DFT results

formula & case & theory & remark & frozen-atom removal energy (to take neutral Cl far away with every atom frozen) [eV] \\
\hline
dimerized Si(100) (2×1) precovered with one H per dimer atom and loaded with an additional 2.5 HCl per nm² & recoil ejection of Cl from the surface, PKA: outermost Cl with 1 Cl–Si bond to the surface, direction: outward normal, cell: 1.18 nm², temperature: 0 K & HSE06 on r²SCAN geometries & the same calculation in r2SCAN missed its lab check on differences between elements' cohesive energies & 4.51 \\